Simulation summary

[DFT (PBEsol)] VHf7 in P-6m2, ε_biax = -1% in the (0001) plane (remark: doubtful): energy relative to the unstrained cell = 2.446 meV/atom, mean in-plane stress, positive in tension = -1.908 GPa
[PET-OMAD-S (machine-learned potential)] HfSn2GeSi2N8 in Pm, ε_biax = +1.6% in the (001) plane: energy relative to the unstrained cell = 4.997 meV/atom, mean in-plane stress, positive in tension = 3.616 GPa
[DFT (PBEsol)] Zn3MgS4 in P3m1, ε_biax = +0.75% in the (0001) plane: energy relative to the unstrained cell = 0.970 meV/atom, mean in-plane stress, positive in tension = 1.026 GPa
[PET-OMat-S (machine-learned potential)] Li2GeTeO6 in R3, +1% biaxial strain in the (0001) plane: energy relative to the unstrained cell = 1.622 meV/atom, mean in-plane stress, positive in tension = 2.600 GPa
[SevenNet-0 (machine-learned potential)] Hf2NiFeO6 in R3, ε_biax = +3% in the (0001) plane: energy relative to the unstrained cell = 16.59 meV/atom, mean in-plane stress, positive in tension = 7.575 GPa
[DFT (PBE)] NbKO3 in Pm-3m, ε_biax = -1% in the (001) plane: energy relative to the unstrained cell = 3.631 meV/atom, mean in-plane stress, positive in tension = -4.547 GPa
[rVV10] Ge3Si in P-4m2, -3% biaxial strain in the (100) plane: energy relative to the unstrained cell = 21.25 meV/atom, mean in-plane stress, positive in tension = -5.000 GPa
[DFT (PBEsol)] Nb2InScO8 in P2, [001]–[010] shear strain: +3%: energy relative to the unstrained cell = 2.086 meV/atom, shear stress = 1.837 GPa
[PET-MAD-S 1.6+D3(BJ) (machine-learned potential)] CaNa2OF2 in P4/mmm, ε = +1% along [001], all other strain components zero: energy relative to the unstrained cell = 0.842 meV/atom, uniaxial stress, positive in tension = 1.659 GPa
[SevenNet-0 (machine-learned potential)] RuCoNi2Si8 in R3m, +1.5% shear strain between [1-100] and [0001]: energy relative to the unstrained cell = 0.160 meV/atom, shear stress = 0.258 GPa
[r2SCAN meta-GGA] GaInN2 in P-4m2, ε_biax = -3% in the (001) plane: energy relative to the unstrained cell = 16.21 meV/atom, mean in-plane stress, positive in tension = -6.782 GPa
[SevenNet-0 (machine-learned potential)] SnC in P63mc, ε_biax = +3% in the (0001) plane: energy relative to the unstrained cell = 28.94 meV/atom, mean in-plane stress, positive in tension = 9.015 GPa